Calculated properties

a-InGaZnO4 (low density, 5.24 g/cc), O atom (bonded to 1 Ga and 2 Zn; 3.36 Å from the defect) at an O vacancy (charge 0; the missing O was bonded to 2 Ga and 2 Zn; nearest metals Ga at 1.5 Å, Ga at 1.6 Å, Zn at 2.5 Å, Zn at 3.3 Å and Zn at 3.6 Å); DFT-r2SCAN (remark: not checked against measurements; a learned potential made the glass; with the core hole its sign may differ); initial-state chemical shift of the O 1s binding energy from its mean in the defect-free film -0.37 eV; change in the atom's initial-state O 1s binding energy on introducing the defect 0.14 eV